Calculated properties

clean GaAs(111)B-(2×2) surface, reaction AsH2C(CH3)3(g) → AsHC(CH3)3* + H* (dissociative adsorption) at two atoms of one trimer (bare As and bare As), A = 1.66 nm² per surface cell by HSE06-D3(BJ)//r2SCAN+rVV10 (remark: not checked against measurements) -> adsorption energy before reaction (negative if bound) -0.63 eV, reaction energy (from the separated reactants to the product) -0.73 eV
osmium monosilicide (OsSi) (Pm-3m), isolated 2.97 nm thick (111) slab, 35 atomic layers, Si-terminated on both sides, T = 300 K, transport along [10-1] by r2SCAN (remark: not checked against measurements) -> ballistic conductance per width 14.5 G₀/nm, ballistic conductance per cross-sectional area 0.377 ×10¹⁵ S/m², ratio to the bulk's ballistic conductance per area 0.826, ratio to the bulk's conductivity (at the same constant relaxation time) 0.570
rupture of the Si–N linkage upon HF2⁻ attack on Si(NH2)3–NH2 (a molecular model of silicon nitride) in aqueous media, associative attack at 1 molar etchant, with 6 more water molecules included explicitly by PBE0-D3(BJ)/SMD//B3LYP-D4 (remark: this method missed its lab check; the change with temperature is unreliable; ωB97M-V's Si-N barriers are far below those from measured etch rates) -> log10 of the Eyring rate per bond in s⁻¹ (80 °C, 1 mol/L of etchant) 8.7
HBr-modified a-HfO2 (7.5 HBr per nm² added to the bare surface), recoil ejection of HfBr3 from the surface, outward normal recoil direction for the entire HfBr3 unit, held by 2 Hf-Br and 1 Hf-O bonds to the surface, Hf 1.29 Å below the uppermost atom, 1.19 nm² slab at 0 K by r2SCAN+rVV10 on r2SCAN geometries (remark: not checked against measurements; a learned potential made the glass) -> frozen-atom removal energy (to take neutral HfBr3 far away with every atom frozen) 7.32 eV
a-Ga2O3, O atom (bonded to 3 Ga; 3.33 Å from the defect) at interstitial H (charge -1; as a hydroxyl; nearest metals Ga at 2.4 Å, Ga at 2.6 Å, Ga at 3.0 Å, Ga at 3.4 Å and Ga at 3.4 Å) by r2SCAN (remark: not checked against measurements; a learned potential made the glass; metals trap two of the electrons; includes a lasting rearrangement of the glass; without the cell's charged background, about 0.2 eV higher per unit of positive charge; with the core hole its sign may differ) -> initial-state O 1s binding-energy shift (relative to its element's mean in the defect-free film) -0.33 eV, initial-state O 1s binding-energy shift (relative to the same atom without the defect) 0.23 eV
otherwise H-terminated 4H-SiC(0001) with bilayer steps, reaction SiH2Cl* + H* → SiH2* + HCl(g) (elimination from an adsorbed fragment; the group's Cl leaves with the other site's H, and its Si atom bonds to that site) at an atom of a step's edge and a top atom bonded to it (C-SiH2Cl and Si-H), A = 2.62 nm² per surface cell by ωB97M-V//r2SCAN+rVV10 (remark: not checked against measurements; the reference surface relaxed to a lower form) -> activation barrier 3.21 eV
bare Si(100), with buckled dimers (p(2×2)), band of the Mo-O stretch of O bonded to Mo and Si (one mode per cell) at the reacting site after the step MoO2Cl2 → MoO2Cl* + Cl*, 1.2 nm² cell by PBEsol (remark: the product may have lower forms) -> harmonic wavenumber 609 cm-1
(10-14)-oriented MnCl2 surface, reaction Mn* + 2 Cl* + C2H6(g) → Mn vacancy + MnCl(C2H5)(g) + HCl(g) at a top Mn atom (originally bonded to 5 Cl), surface area of 1.58 nm² per cell by r2SCAN+rVV10 (remark: this method missed its lab check on which materials etch) -> overall reaction energy per atom removed 5.02 eV
amorphous In-Ga-Zn-O (In:Ga:Zn = 3:1:1), H atom (of a hydroxyl; nearest O at 0.984 and 1.82 Å; its O has Ga at 2.07 Å (which has 5 O), Ga at 2.23 Å (6 O), In at 2.26 Å (6 O)) at interstitial H (charge -1; as a hydroxyl; nearest metals Ga at 2.5 Å, In at 2.7 Å, Ga at 2.7 Å, In at 2.9 Å and Ga at 3.1 Å) by HSE06 on r2SCAN geometries (remark: such values missed their lab check, which had only other elements; a learned potential made the glass; it may ionize in a larger cell; metals trap two of the electrons, and in HSE06 such forms are almost never as stable as charge +1; includes a lasting rearrangement of the glass) -> quadrupole coupling C_Q of ²H 0.236 MHz, field-gradient asymmetry η 0.02
crystalline BP (F-43m) containing 3.12 Ge_B impurities per hundred B sites (1.3×10²¹ cm⁻³), periodic neutral impurities, r2SCAN lattice of the undoped host, spin-orbit coupling neglected by TASK on r2SCAN geometries (remark: not checked against measurements) -> shift of the valence band edge on doping (aligned at the host's cores) -0.027 eV, spectral weight kept by the valence band edge 99 %, share of the valence band edge on Ge 1.9 %, shift of the conduction band edge on doping (aligned at the host's cores) -0.129 eV, spectral weight kept by the conduction band edge 97 %, share of the conduction band edge on Ge 4.6 %
pristine (111) facet of bixbyite-phase In2O3, etch step *InCl2 + HCl(g) → *InCl2-Cl + H (on 1 O) (HCl splitting its H-Cl bond; once the site has reacted with 2 HCl), simulation cell of 1.78 nm² by rev-vdW-DF2//r2SCAN+rVV10 (remark: not checked against measurements; the reference surface relaxed to a lower form) -> adsorption energy before reaction (negative if bound) -0.53 eV
YAG (YAG), Ir on the Y site by r2SCAN (remark: the spin is unsure) -> local moment on the Ir atom (charge +1, in its PAW sphere) 0.70 μB, local moment on the Ir atom (charge -1, in its PAW sphere) 0.84 μB
amorphous In-Ga-Zn-O (In:Ga:Zn = 2:3:1), O atom (bonded to 2 In and 2 Ga at 1.87 to 2.23 Å), undefected host, quenched structure no. 6 by LAK on r2SCAN geometries (remark: such values missed their lab check; a learned potential made the glass) -> quadrupole coupling C_Q of ¹⁷O 1.19 MHz
solid Hg(SiMe3)2, molecular crystal, space group Ccce, 4 formula units per primitive cell by r2SCAN-D4//rev-vdW-DF2 (remark: the same calculation in rev-vdW-DF2 missed its lab check on differences between like compounds) -> static sublimation energy (no vibrations) 88.9 kJ/mol, sublimation enthalpy at 298 K 84.5 kJ/mol, D4 dispersion part of the static sublimation energy 51.4 kJ/mol
A-lanthanum oxide, complex formed by Y on the La site and an O interstitial, charge +2, at a 4-fold site of O, C1 symmetry, atom: one of the defect's two O, with 1 O and 5 La as neighbours by r2SCAN (remark: the structure may be metastable in r2SCAN) -> on-site force constant (stiffest axis, with all other atoms held) 26.9 eV/Å², on-site force constant (middle axis, with all other atoms held) 5.16 eV/Å², on-site force constant (softest axis, with all other atoms held) 3.38 eV/Å²
cubic BN (F-43m) with C on 1.56% of the B sites (1.3×10²¹ cm⁻³), periodic array of neutral dopants, at the undoped r2SCAN lattice, site symmetry 3m, no spin-orbit coupling by TASK on r2SCAN geometries (remark: not checked against measurements; one dopant per cell can't show mixed charge states) -> number of free carriers per dopant in the host's bands 0.00
antimony interstitial in amorphous hydrogenated silicon, 10 at.% hydrogen, cell average, taking the minimum-energy configuration from each cell by PBEsol on r2SCAN geometries (remark: not checked against measurements; a learned potential made the glass; this method may prefer other sites; charge or spin leaves the guest in some cells; a charge between them is left out, as it didn't stay on the guest) -> transition level above valence band (+1/-1) 0.50 eV
the aqueous oxidation of the Ge-Si bond of GeH2(SiH3)-SiH3 (a cluster model of SiGe) by H2O2 with H3O⁺, 3 further explicit waters, etchant at 1 mol/L, its parts already together, one-step oxidation by ωB97M-V/C-PCM//B3LYP-D4 (remark: this method missed its lab check) -> Gibbs energy of the transition state relative to the separated reactants (Ge-O forms, Si-O forms, Ge-Si breaks, O-O breaks and 2 H transfers, 25 °C) 138.4 kJ/mol
amorphous ternary oxide containing indium and gallium in a mole ratio of 1 to 5, In atom (bonded to 6 O; 3.73 Å from the defect) at an O vacancy (charge 0; the missing O was bonded to 3 Ga; nearest metals Ga at 1.4 Å, Ga at 1.7 Å, Ga at 2.8 Å, Ga at 3.1 Å and Ga at 3.3 Å) by HSE06 on r2SCAN geometries (remark: such values missed their lab check, which had only other elements; a learned potential made the glass; includes a lasting rearrangement of the glass) -> quadrupole coupling C_Q of ¹¹⁵In 212 MHz
amorphous Ga-Zn oxide (Ga:Zn = 2:1), Zn atom (bonded to 4 O; 3.47 Å from the defect) at interstitial H (charge +1; as a hydroxyl; nearest metals Ga at 2.4 Å, Ga at 2.5 Å, Zn at 2.5 Å, Ga at 2.6 Å and Ga at 3.4 Å) by HSE06 on r2SCAN geometries (remark: such values missed their lab check; a learned potential made the glass; includes a lasting rearrangement of the glass; the sign means little, as η is near 1) -> quadrupole coupling C_Q of ⁶⁷Zn -26.6 MHz
(100)-oriented Si0.5Ge0.5 with a bare surface (tilted dimers, p(2×2) superstructure), N atom (in H6NSi2; bonded to 2 Si, and to Si of the surface) of reacted trisilylamine (split into SiH3 (on Ge) and H6NSi2 (on Si)), surface coverage 0.82 nm⁻² by r2SCAN+rVV10 (remark: one random arrangement of the alloy; other products may be lower) -> bond length N-Si 1.74 Å, bond length N-Si (to the surface) 1.75 Å, height above the adsorbate-free surface's top heavy atom 1.2 Å
HF2⁻-induced Si–N bond scission at the SiF2-NH unit of the silicon nitride model ring SiF2NH(SiH2NH)3 in water, associative attack at 1 molar etchant, with 3 more water molecules included explicitly by ωB97M-V/C-PCM//B3LYP-D4 (remark: this method missed its lab check; the change with temperature is unreliable; ωB97M-V's Si-N barriers are far below those from measured etch rates) -> log10 of the Eyring rate per bond in s⁻¹ (80 °C, 1 mol/L of etchant) 5.6
wurtzite Al0.67Sc0.33N with Zn on 8.33% of the cation sites and O on 8.33% of the anion sites, stress-free, one quasi-random Al28Sc16Zn4N44O4 cell, uniform polarization reversal through the layered hexagonal structure by HSE06 on r2SCAN+rVV10 geometries (remark: not checked against measurements) -> switching barrier 89.6 meV per formula unit
SiO2 (P42/mnm), rutile-type structure, in tension along [100], other stresses relaxed by r2SCAN -> lowest phonon frequency (over a small supercell's wavevectors without the translations, negative if imaginary, at 10% tensile strain) 3.45 THz